{"compound": "freestanding (100)-oriented nonpolar Pbcn Hf0.5Zr0.5O2 thin film with a thickness of 8 cation layers", "system": "4.9 x 5.7 x 5.2 Å reference cell for hkl, interleaved Hf and Zr planes, uncovered surfaces", "method": "one-shot HSE06 on r2SCAN+rVV10 orbitals and geometries", "remark": "not checked against measurements; it may have no barrier to the lower form; only metastable", "E_surf (mean of both faces) [J/m²]": 1.89, "energy with respect to the bulk monoclinic (P21/c) phase [meV per cation]": 518.4}
{"compound": "Co", "space_group": "P63/mmc", "system": "(40-41) surface, vicinal, unreconstructed, terrace plane: (10-10), terrace termination: short d12, edge termination: lowest PBEsol energy, min. CN: 8 (Co)", "method": "r2SCAN+rVV10 on rescaled PBEsol geometries", "remark": "not checked against measurements", "E_surf [J/m²]": 2.78, "lab value": "Co (Fm-3m): mean surface energy = 2.282 J/m² (high temperature, near melting point)"}
{"compound": "t-HfO2 (101) slab in vacuum (P42/nmc, 5 cation layers)", "system": "indexed using lattice constants 3.6 × 3.6 × 5.2 Å, double-sided O adsorption as peroxo species, +4 O per face per lateral cell of 45 Å²", "method": "r2SCAN+rVV10", "remark": "not checked against measurements; it may have no barrier to the lower form; only metastable", "E_surf (mean of both faces, relative to the crystal and free O2 at 0 K) [J/m²]": 2.31, "energy relative to the most stable structure found for this film [meV per cation]": 48, "magnitude of the vacuum-level step across the film [eV]": 0.01}